r2SCAN shifted to the HSE06 gap predicts that Ce2Fe2O5S2 (I4/mmm) has a theoretical absorption edge offset above Eg of 0.12 eV, a photon energy at which the direct absorption coefficient reaches 10 μm⁻¹ of 1.50 eV, an α at 589 nm (direct transitions only) of 26 per μm and an ideal solar cell efficiency η (thickness L = 0.5 μm, direct absorption) of 30.1 %.

r2SCAN+rVV10 shifted to the HSE06 gap predicts that CsNa2Sn2Cl7 (Imm2) has a theoretical absorption edge offset above Eg of 0.00 eV, a photon energy at which the direct absorption coefficient reaches 10 μm⁻¹ of 2.92 eV, an α at 589 nm (direct transitions only) of 0.00 per μm and an ideal solar cell efficiency η (thickness L = 0.5 μm, direct absorption) of 17.3 %.

r2SCAN+rVV10 shifted to the HSE06 gap predicts that BaP2 (Pc) has a theoretical absorption edge offset above Eg of 0.38 eV, a photon energy at which the direct absorption coefficient reaches 10 μm⁻¹ of 1.99 eV, an α at 589 nm (direct transitions only) of 16 per μm and an ideal solar cell efficiency η (thickness L = 0.5 μm, direct absorption) of 25.6 %.

r2SCAN shifted to the HSE06 gap gives La2Cd2AsPO2 (P4mm) a theoretical absorption edge offset above Eg of 0.11 eV, a photon energy at which the direct absorption coefficient reaches 10 μm⁻¹ of 2.67 eV, an α at 589 nm (direct transitions only) of 1.3 per μm and an ideal solar cell efficiency η (thickness L = 0.5 μm, direct absorption) of 19.6 %.

r2SCAN+rVV10 shifted to the HSE06 gap predicts that Tl2TbHoSe4 (P2/m) (remark: 4f levels left out) has a theoretical absorption edge offset above Eg of 1.18 eV, a photon energy at which the direct absorption coefficient reaches 10 μm⁻¹ of 3.45 eV, an α at 589 nm (direct transitions only) of 0.00 per μm and an ideal solar cell efficiency η (thickness L = 0.5 μm, direct absorption) of 3.6 %.

r2SCAN shifted to the HSE06 gap + spin-orbit coupling predicts that Rb2Ca2BiAs (P4mm) has a theoretical absorption edge offset above Eg of 0.34 eV, a photon energy at which the direct absorption coefficient reaches 10 μm⁻¹ of 2.30 eV, an α at 589 nm (direct transitions only) of 5.9 per μm and an ideal solar cell efficiency η (thickness L = 0.5 μm, direct absorption) of 25.3 %.

r2SCAN+rVV10 shifted to the HSE06 gap predicts that CsRb3K2Bi2 (P3m1) has a theoretical absorption edge offset above Eg of 0.27 eV, a photon energy at which the direct absorption coefficient reaches 10 μm⁻¹ of 1.71 eV, an α at 589 nm (direct transitions only) of 39 per μm and an ideal solar cell efficiency η (thickness L = 0.5 μm, direct absorption) of 9.5 %.

r2SCAN+rVV10 shifted to the HSE06 gap predicts that Li2Pb2US6 (C2/m) has a theoretical absorption edge offset above Eg of 0.52 eV, a photon energy at which the direct absorption coefficient reaches 10 μm⁻¹ of 2.75 eV, an α at 589 nm (direct transitions only) of 0.20 per μm and an ideal solar cell efficiency η (thickness L = 0.5 μm, direct absorption) of 12.5 %.

r2SCAN+rVV10 shifted to the HSE06 gap gives BaBiSe2F (P4/nmm) a theoretical absorption edge offset above Eg of 0.00 eV, a photon energy at which the direct absorption coefficient reaches 10 μm⁻¹ of 1.43 eV, an α at 589 nm (direct transitions only) of 51 per μm and an ideal solar cell efficiency η (thickness L = 0.5 μm, direct absorption) of 31.7 %.

r2SCAN shifted to the HSE06 gap predicts that SrLa2Ta2N6 (I4/mmm) has a theoretical absorption edge offset above Eg of 0.72 eV, a photon energy at which the direct absorption coefficient reaches 10 μm⁻¹ of 1.83 eV, an α at 589 nm (direct transitions only) of 9.3 per μm and an ideal solar cell efficiency η (thickness L = 0.5 μm, direct absorption) of 14.9 %.

r2SCAN+rVV10 shifted to the HSE06 gap predicts that C12H10O2S2 (P21/c) has a theoretical absorption edge offset above Eg of 0.20 eV, a photon energy at which the direct absorption coefficient reaches 10 μm⁻¹ of 3.22 eV, an α at 589 nm (direct transitions only) of 0.00 per μm and an ideal solar cell efficiency η (thickness L = 0.5 μm, direct absorption) of 5.9 %.

r2SCAN+rVV10 shifted to the HSE06 gap gives RbNaSn2Br6 (R3) a theoretical absorption edge offset above Eg of 0.08 eV, a photon energy at which the direct absorption coefficient reaches 10 μm⁻¹ of 2.93 eV, an α at 589 nm (direct transitions only) of 0.00 per μm and an ideal solar cell efficiency η (thickness L = 0.5 μm, direct absorption) of 14.4 %.

r2SCAN shifted to the HSE06 gap predicts that KCuFeSe2 (I-4m2) has a theoretical absorption edge offset above Eg of 0.30 eV, a photon energy at which the direct absorption coefficient reaches 10 μm⁻¹ of 2.55 eV, an α at 589 nm (direct transitions only) of 0.00 per μm and an ideal solar cell efficiency η (thickness L = 0.5 μm, direct absorption) of 11.2 %.

r2SCAN shifted to the HSE06 gap gives CsHgPd2F8 (P-1) a theoretical absorption edge offset above Eg of 0.06 eV, a photon energy at which the direct absorption coefficient reaches 10 μm⁻¹ of 0.81 eV, an α at 589 nm (direct transitions only) of 0.00 per μm and an ideal solar cell efficiency η (thickness L = 0.5 μm, direct absorption) of 13.2 %.

r2SCAN+rVV10 shifted to the HSE06 gap gives CsAu2PSe4 (I222) a theoretical absorption edge offset above Eg of 0.45 eV, a photon energy at which the direct absorption coefficient reaches 10 μm⁻¹ of 3.06 eV, an α at 589 nm (direct transitions only) of 0.33 per μm and an ideal solar cell efficiency η (thickness L = 0.5 μm, direct absorption) of 13.8 %.

r2SCAN+rVV10 shifted to the HSE06 gap gives PbTcBr6 (C2/m) a theoretical absorption edge offset above Eg of 0.04 eV, a photon energy at which the direct absorption coefficient reaches 10 μm⁻¹ of 2.41 eV, an α at 589 nm (direct transitions only) of 0.00 per μm and an ideal solar cell efficiency η (thickness L = 0.5 μm, direct absorption) of 14.7 %.

r2SCAN+rVV10 shifted to the HSE06 gap gives C32H28Cl2CuN4O2 (P-1) a theoretical absorption edge offset above Eg of 0.45 eV, a photon energy at which the direct absorption coefficient reaches 10 μm⁻¹ of 3.41 eV, an α at 589 nm (direct transitions only) of 0.00 per μm and an ideal solar cell efficiency η (thickness L = 0.5 μm, direct absorption) of 6.2 %.

r2SCAN+rVV10 shifted to the HSE06 gap gives Ba2ScInTe5 (Cmc21) a theoretical absorption edge offset above Eg of 0.10 eV, a photon energy at which the direct absorption coefficient reaches 10 μm⁻¹ of 2.37 eV, an α at 589 nm (direct transitions only) of 5.7 per μm and an ideal solar cell efficiency η (thickness L = 0.5 μm, direct absorption) of 27.8 %.

r2SCAN+rVV10 shifted to the HSE06 gap predicts that K2CaThTe4 (P2/m) has a theoretical absorption edge offset above Eg of 0.73 eV, a photon energy at which the direct absorption coefficient reaches 10 μm⁻¹ of 2.88 eV, an α at 589 nm (direct transitions only) of 0.062 per μm and an ideal solar cell efficiency η (thickness L = 0.5 μm, direct absorption) of 9.2 %.

r2SCAN shifted to the HSE06 gap gives ZnGa2SiAs4 (I-42m) a theoretical absorption edge offset above Eg of 0.09 eV, a photon energy at which the direct absorption coefficient reaches 10 μm⁻¹ of 2.69 eV, an α at 589 nm (direct transitions only) of 2.9 per μm and an ideal solar cell efficiency η (thickness L = 0.5 μm, direct absorption) of 25.5 %.

r2SCAN shifted to the HSE06 gap predicts that Na2Li2OsO6 (P-31m) has a theoretical absorption edge offset above Eg of 0.18 eV, a photon energy at which the direct absorption coefficient reaches 10 μm⁻¹ of 2.84 eV, an α at 589 nm (direct transitions only) of 0.00 per μm and an ideal solar cell efficiency η (thickness L = 0.5 μm, direct absorption) of 8.8 %.

r2SCAN shifted to the HSE06 gap + spin-orbit coupling gives BiCdSe2Br (C2/m) a theoretical absorption edge offset above Eg of 0.31 eV, a photon energy at which the direct absorption coefficient reaches 10 μm⁻¹ of 2.21 eV, an α at 589 nm (direct transitions only) of 4.4 per μm and an ideal solar cell efficiency η (thickness L = 0.5 μm, direct absorption) of 21.1 %.

r2SCAN+rVV10 shifted to the HSE06 gap predicts that Ba3BiP (P21/c) has a theoretical absorption edge offset above Eg of 0.23 eV, a photon energy at which the direct absorption coefficient reaches 10 μm⁻¹ of 1.63 eV, an α at 589 nm (direct transitions only) of 30 per μm and an ideal solar cell efficiency η (thickness L = 0.5 μm, direct absorption) of 26.7 %.

r2SCAN+rVV10 shifted to the HSE06 gap predicts that PtGeS4 (C2/m) has a theoretical absorption edge offset above Eg of 0.30 eV, a photon energy at which the direct absorption coefficient reaches 10 μm⁻¹ of 2.38 eV, an α at 589 nm (direct transitions only) of 0.00 per μm and an ideal solar cell efficiency η (thickness L = 0.5 μm, direct absorption) of 14.8 %.